Calculated properties

1. Mo3Mn3Pt2 (space group P-6m2), +2.4% uniaxial strain along [1-100], other dimensions held: PET-MAD-S 1.6 (machine-learned potential) strain energy per atom 8.037 meV/atom, longitudinal stress in uniaxial tension (+) or compression (−) 7.761 GPa
2. In2GaAs3 (space group I-4m2, #119), +3% biaxial strain in (001), no Poisson relaxation: PET-OMAD-S (machine-learned potential) strain energy per atom 16.46 meV/atom, average in-plane stress (tensile positive) 3.170 GPa
3. sphalerite (ZnS), +4.5% shear deformation between [110] and [001]: GGA-PBE strain energy per atom 5.881 meV/atom, σ_shear 2.076 GPa
4. Ge7Si5 (space group P3m1), +3% biaxial strain in the (10-10) plane: GGA-PBE strain energy per atom 19.50 meV/atom, average in-plane stress (tensile positive) 4.493 GPa
5. Mg2ZnO3 (space group P-6m2, #187), ε_biax = +0.5% in the (0001) plane: rigid-ion Morse (force field) strain energy per atom 0.460 meV/atom, average in-plane stress (tensile positive) 1.308 GPa
6. NaLi5P2 (space group P3m1, #156), ε_biax = +2% in the (0001) plane: PET-OMAD-S (machine-learned potential) strain energy per atom 3.523 meV/atom, average in-plane stress (tensile positive) 1.724 GPa
7. 2H-MoTe2 (space group P63/mmc), +2% biaxial strain in the (0001) plane, other dimensions held: rev-vdW-DF2 strain energy per atom 9.185 meV/atom, average in-plane stress (tensile positive) 2.890 GPa
8. Mg3CdZn4O8 (space group Pm), +4.5% shear strain between [001] and [010]: SevenNet-0+D3(BJ) (machine-learned potential) strain energy per atom 2.904 meV/atom, σ_shear 1.649 GPa
9. CuPt-ordered InGaSb2 (space group R3m), +1% uniaxial strain along [0001]: PBE+D3(BJ) strain energy per atom 0.650 meV/atom, longitudinal stress in uniaxial tension (+) or compression (−) 0.748 GPa
10. zinc-blende GaSb (space group F-43m), +1% biaxial strain in the (001) plane: GGA-PBEsol strain energy per atom 1.189 meV/atom, average in-plane stress (tensile positive) 0.767 GPa
11. Ba3Zr2TiO9 (space group P4/mmm, #123), +0.5% [110] uniaxial strain: MACE-MPA-0 (machine-learned potential) strain energy per atom 0.254 meV/atom, longitudinal stress in uniaxial tension (+) or compression (−) 1.112 GPa
12. K2ZrWO6 (space group P4/mmm), +4.5% shear strain between [110] and [001]: PET-OMat-S (machine-learned potential) strain energy per atom 6.452 meV/atom, σ_shear 3.343 GPa